DFT-r2SCAN predicts that the Mg-Rh-In compound Mg₁₂RhIn₃ (space group P4/mmm) has an occupation n_4d per Rh atom of 9.0, a rhodium 4d band centre (filled states only, Fermi level at zero) of -1.87 eV, an occupation n_5s per In atom of 1.7, an indium 5s band centre (filled states only, Fermi level at zero) of -5.61 eV, an occupation n_5p per In atom of 3.6 and an indium 5p band centre (filled states only, Fermi level at zero) of -2.52 eV.

DFT-r2SCAN predicts that Ba2Mn2S5 (space group C2/m) has an occupation n_5p per Ba atom of 6.0, a band center ε_5p − E_VBM of occupied Ba states of -12.77 eV, an occupation n_3d per Mn atom of 5.3, a band center ε_3d − E_VBM of occupied Mn states of -3.09 eV, an occupation n_3p per S atom of 5.1 and a band center ε_3p − E_VBM of occupied S states of -2.53 eV.

DFT-r2SCAN gives PdInGa5 (space group P4/mmm) an occupation n_4s per Ga atom of 1.2, a gallium 4s band centre (filled states only, Fermi level at zero) of -5.59 eV, an occupation n_4p per Ga atom of 1.8 and a gallium 4p band centre (filled states only, Fermi level at zero) of -3.90 eV.

r²SCAN+rVV10 predicts that the cesium thallium yttrium bromide Cs₂TlYBr₆ (space group P2₁/c) has an occupation n_4p per Br atom of 5.5 and a band center ε_4p − E_VBM of occupied Br states of -1.48 eV.

DFT-r2SCAN gives Hf2Co2Al (space group Cmmm) an occupation n_5d per Hf atom of 3.1, a hafnium 5d band centre (filled states only, Fermi level at zero) of -2.32 eV, an occupation n_3d per Co atom of 7.9, a cobalt 3d band centre (filled states only, Fermi level at zero) of -1.88 eV, an occupation n_3p per Al atom of 2.4 and an aluminum 3p band centre (filled states only, Fermi level at zero) of -2.70 eV.

DFT-r2SCAN predicts that SmNiGe3 (space group Cmmm) has an occupation n_4p per Ge atom of 2.8 and a germanium 4p band centre (filled states only, Fermi level at zero) of -3.55 eV.

DFT-r2SCAN gives the barium palladium aluminum germanide Ba₂Pd₆AlGe (space group C2/m) an occupation n_5p per Ba atom of 6.0, a barium 5p band centre (filled states only, Fermi level at zero) of -13.51 eV, an occupation n_4d per Pd atom of 9.5, a palladium 4d band centre (filled states only, Fermi level at zero) of -2.86 eV, an occupation n_3p per Al atom of 2.2 and an aluminum 3p band centre (filled states only, Fermi level at zero) of -2.67 eV.

DFT-r2SCAN predicts that the lanthanum cobalt germanide LaCo₄Ge₄ (space group I4/m) has an occupation n_4s per Ge atom of 1.4, a germanium 4s band centre (filled states only, Fermi level at zero) of -9.32 eV, an occupation n_4p per Ge atom of 2.9 and a germanium 4p band centre (filled states only, Fermi level at zero) of -3.82 eV.

DFT-r2SCAN gives the Y-Ir-Sn compound Y₂Ir₂Sn (space group Immm) an occupation n_5p per Sn atom of 2.9 and a tin 5p band centre (filled states only, Fermi level at zero) of -3.32 eV.

DFT-r2SCAN predicts that the Sc-Ti-Ru compound Sc₄TiRu₅ (space group P4/mmm) has an occupation n_3d per Sc atom of 1.8, a scandium 3d band centre (filled states only, Fermi level at zero) of -1.83 eV, an occupation n_3d per Ti atom of 2.7, a titanium 3d band centre (filled states only, Fermi level at zero) of -2.09 eV, an occupation n_4d per Ru atom of 7.5 and a ruthenium 4d band centre (filled states only, Fermi level at zero) of -1.82 eV.

DFT-r2SCAN predicts that the lanthanum indium oxide La₃InO₃ (space group C2/m) has an occupation n_5p per In atom of 2.3, an indium 5p band centre (filled states only, Fermi level at zero) of -0.74 eV, an occupation n_2p per O atom of 4.7 and an oxygen 2p band centre (filled states only, Fermi level at zero) of -4.73 eV.

r²SCAN+rVV10 predicts that C₃₀H₂₆CuN₄O₄ (space group P-1) has an occupation n_2p per N atom of 3.7, a band center ε_2p − E_VBM of occupied N states of -5.83 eV, an occupation n_1s per H atom of 0.7, a band center ε_1s − E_VBM of occupied H states of -6.00 eV, an occupation n_3d per Cu atom of 9.3 and a band center ε_3d − E_VBM of occupied Cu states of -2.14 eV.

r²SCAN+rVV10 predicts that C₁₅H₁₉NO₄S (space group P2₁) has an occupation n_2p per C atom of 2.7, a band center ε_2p − E_VBM of occupied C states of -4.82 eV, an occupation n_1s per H atom of 0.6, a band center ε_1s − E_VBM of occupied H states of -5.03 eV, an occupation n_2p per O atom of 4.6 and a band center ε_2p − E_VBM of occupied O states of -4.04 eV.

DFT-r2SCAN predicts that the Y-Ir-Cu compound Y₈IrCu₂ (space group C2/m) has an occupation n_4d per Y atom of 2.1, an yttrium 4d band centre (filled states only, Fermi level at zero) of -1.45 eV, an occupation n_5d per Ir atom of 8.0, an iridium 5d band centre (filled states only, Fermi level at zero) of -2.76 eV, an occupation n_3d per Cu atom of 9.6 and a copper 3d band centre (filled states only, Fermi level at zero) of -3.22 eV.

r²SCAN+U+rVV10 gives Rb3Co2Cl8 (space group R-3m) an occupation n_4p per Rb atom of 6.0, a rubidium 4p band centre (filled states only, Fermi level at zero) of -9.16 eV, an occupation n_3d per Co atom of 7.1, a cobalt 3d band centre (filled states only, Fermi level at zero) of -3.73 eV, an occupation n_3p per Cl atom of 5.6 and a chlorine 3p band centre (filled states only, Fermi level at zero) of -1.88 eV.

DFT-r2SCAN gives Sc₂Ru₅GeB₂ (space group P4/mbm) an occupation n_4p per Ge atom of 2.8, a germanium 4p band centre (filled states only, Fermi level at zero) of -3.90 eV, an occupation n_2p per B atom of 2.4 and a boron 2p band centre (filled states only, Fermi level at zero) of -3.89 eV.

DFT-r2SCAN predicts that CsRb(BH₄)₂ (space group R-3m) has an occupation n_1s per H atom of 1.0 and a band center ε_1s − E_VBM of occupied H states of -1.54 eV.

DFT-r2SCAN predicts that the Ag-Zn-Ga compound Ag₃ZnGa₇ (space group C2/m) has an occupation n_4p per Ga atom of 2.2 and a gallium 4p band centre (filled states only, Fermi level at zero) of -3.74 eV.

DFT-r2SCAN gives CmCd₃P₃ (space group P6₃/mmc) a Cm 6d orbital occupancy per atom of 2.1, a Cm 5f orbital occupancy per atom of 7.2, an occupied Cm 5f band center relative to the VBM of -3.69 eV, an occupation n_4d per Cd atom of 10, a band center ε_4d − E_VBM of occupied Cd states of -9.02 eV and an occupation n_3p per P atom of 4.4.

DFT-r2SCAN predicts that the Ba-Rh-Pt-Au compound Ba₈RhPtAu₂ (space group P2/m) has an occupation n_5d per Au atom of 9.9 and a gold 5d band centre (filled states only, Fermi level at zero) of -4.84 eV.

DFT-r2SCAN gives the Ru-Rh-Pt compound RuRh₂Pt₂ (space group Immm) an occupation n_4d per Ru atom of 7.1, a ruthenium 4d band centre (filled states only, Fermi level at zero) of -3.11 eV, an occupation n_4d per Rh atom of 8.1, a rhodium 4d band centre (filled states only, Fermi level at zero) of -3.12 eV, an occupation n_5d per Pt atom of 8.9 and a platinum 5d band centre (filled states only, Fermi level at zero) of -3.77 eV.

DFT-r2SCAN gives the Sr-Pt-Ga compound SrPt₂Ga₂ (space group P4/nmm) an occupation n_5d per Pt atom of 9.1, a platinum 5d band centre (filled states only, Fermi level at zero) of -3.53 eV, an occupation n_4s per Ga atom of 1.3, a gallium 4s band centre (filled states only, Fermi level at zero) of -6.74 eV, an occupation n_4p per Ga atom of 2.2 and a gallium 4p band centre (filled states only, Fermi level at zero) of -3.39 eV.

DFT-r2SCAN predicts that LaNiPdSbAs (space group P4/nmm) has an occupation n_4d per Pd atom of 9.3, a palladium 4d band centre (filled states only, Fermi level at zero) of -3.25 eV, an occupation n_5s per Sb atom of 1.5, an antimony 5s band centre (filled states only, Fermi level at zero) of -10.14 eV, an occupation n_5p per Sb atom of 3.5 and an antimony 5p band centre (filled states only, Fermi level at zero) of -3.50 eV.

r²SCAN+rVV10 predicts that C10H8Br2N2Pd (space group C2/c) has an occupation n_2p per N atom of 3.4, a band center ε_2p − E_VBM of occupied N states of -5.42 eV, an occupation n_1s per H atom of 0.7, a band center ε_1s − E_VBM of occupied H states of -6.15 eV, an occupation n_4d per Pd atom of 8.8 and a band center ε_4d − E_VBM of occupied Pd states of -1.71 eV.